* Fe4CoPt3 [I4/mmm], +2.4% biaxial strain in the (001) plane, other dimensions held: r²SCAN net moment 1.95 μB per atom